Calculated properties

Sn3S2Se4 (P-3m1), ordered, space group P-3m1, 33% unlike pairs / rev-vdW-DF2 / calculated band gap 0.46 eV
C22H10Cl4N2 (P-1), at 1.5 GPa / LDA / calculated band gap 1.32 eV
CdRb2GeSe4 (C2) / vdW-DF3-opt1 (remark: doubtful: it includes the strain energy of another functional's geometry) / ΔE_f -0.74 eV per atom
CoPbBaGe2 (I4mm) / SevenNet-l3i5 (machine-learned potential) / ΔE_f -0.26 eV per atom
AlZn5Ag2 (Pbam) / SevenNet-0 (machine-learned potential) / volume 15.7 A^3/atom
Pd9MoTa2 (P4/mmm) / MVS / magnetic moment 0.35 Bohr magnetons per atom
Al6CrZr (P4/mmm) / r²SCAN (remark: doubtful) / volume 16.1 A^3/atom
Cr4UC4 (I4/m) / mBEEF / near-Fermi-level density of states (DOS, window half-width ≈ 0.2 eV) 0.956 states/eV per atom